| formula | symmetry | method | per-axis rms displacement of Sr atoms from equilibrium at 0 K [Å] | per-axis rms displacement of V atoms from equilibrium at 0 K [Å] | per-axis rms displacement of H atoms from equilibrium at 0 K [Å] | per-axis rms displacement of Te atoms from equilibrium at 0 K [Å] | per-axis rms displacement of O atoms from equilibrium at 0 K [Å] |
|---|---|---|---|---|---|---|---|
| SrVHTeO6 | P21/c | r2SCAN meta-GGA | 0.042 | 0.040 | 0.131 | 0.037 | 0.065 |